Formula & Symmetry & System & Method & Remark & Result \\
\hline
Fe$_{13}$Ge$_{2}$(201) slab & #12 & - & r2SCAN & - & E$_{vac}$ − E$_{F}$ 4.08 eV \\
ScAg$_{3}$Cl$_{6}$ & #148 & - & r2SCAN & - & V/N 23.6 Å^3/atom \\
double perovskite NbTmBa$_{2}$O$_{6}$ & - & - & G0W0 from r2SCAN & 4f levels left out & theoretical fundamental band gap from G₀W₀ 4.98 eV \\
In2Ga4O9 & P-3c1 & - & HSE06 & - & theoretical band gap 3.71 eV \\
Be8HgCd7Si16As32 & I-4 & - & r2SCANh & - & V/N 21.2 Å^3/atom \\
Ta$_{6}$Sr$_{3}$Si$_{4}$O$_{26}$ & #189 & - & r2SCAN & - & bulk modulus B 95 GPa \\
Ru$_{16}$FeSi$_{15}$ & #225 & - & r2SCAN & - & total magnetic moment per atom 0.11 μB per atom \\
Nb$_{2}$Te & #129 & - & optB86b-vdW & - & V/N 21.4 Å^3/atom \\
BaGa2As2 & P21/c & - & the study of doping limits (r2SCAN+rVV10, against HSE06's band edges) & - & n-type Fermi-level limit below E$_{C}$ 0.26 eV; E$_{F}$ − E$_{V}$ at the p-type doping limit -0.47 eV \\
Ga$_{3}$InO$_{6}$ & #2 & Ag at an interstitial site & the study of a defect (r2SCAN, against HSE06's band edges) & - & formation energy of the defect with the Fermi level at mid-gap, under growth conditions that favour it 2.58 eV; E$_{f}$(Ag_i) at E$_{F}$ = E$_{VBM}$ + E$_{g}$/2 with μ_Ag at its elemental value 2.58 eV \\
titanium tin carbide MAX phase & - & - & r2SCAN & - & V/N 14.9 Å^3/atom \\
CuAu-ordered AlInAs$_{2}$ & #115 & - & r2SCAN+rVV10 & - & D$_{calc}$ 4.80 g/cm3; formation energy ΔE$_{cp}$ relative to the most competing phases 12 meV/atom; cohesive energy E$_{c}$ 3.60 eV per atom \\
tetragonal palladium monosulfide(121) slab & - & - & r2SCAN & - & r2SCAN-calculated energy of nondissociative adsorption of H$_{2}$O -0.97 eV \\
Sn$_{3}$Y$_{10}$Sb$_{3}$ & #189 & - & r2SCAN+rVV10 & the magnetic order is undecided & total magnetic moment per atom 0.00 μB per atom \\
spinel zinc chromite(100) slab & - & - & RPBE & - & RPBE-calculated hydrogen adsorption energy ΔE_H* -0.43 eV; RPBE-calculated oxygen adsorption energy ΔE_O* 0.49 eV; ΔE_H* − ΔE_O* (RPBE) -0.92 eV \\
Ag$_{3}$PmTe$_{3}$(11-26) slab & #148 & - & r2SCAN+rVV10 & - & surface energy σ 0.51 J/m2 \\